| crystal | space group | case | theory | remark | calculated part of the energy gap Eg taken up by surface states [eV] | calculated extent of occupied surface states into the band gap [eV] | calculated extension of empty surface states into the gap from the conduction band edge [eV] |
|---|---|---|---|---|---|---|---|
| ZnAl2Te4 | Pmn21 | - | a search for surface states (r2SCAN) | - | 0.00 | 0.00 | 0.00 |
| Al2GeTe | I-42d, #122 | - | a search for surface states (r2SCAN) | may differ on a face or cut of like energy | 0.49 | 0.01 | 0.49 |
| MgZnBe2Se3S | Pm, #6 | face: (0 1 0) | a search for surface states (r2SCAN+rVV10) | - | 0.04 | 0.00 | 0.04 |
| BeSi4O9 | P-1, #2 | face: (0 0 1), atoms: as cut | a search for surface states (r2SCAN) | - | 2.91 | 0.00 | 2.91 |